the reaction Zn(C2H5)2F* + RuF4* → Ru(C2H5)F4* + Zn(C2H5)F* on Ru(0001) by rev-vdW-DF2 (remark: this method puts whole depositions too far uphill) → surface reaction energy ΔE, each adsorbate in its own cell -0.44 eV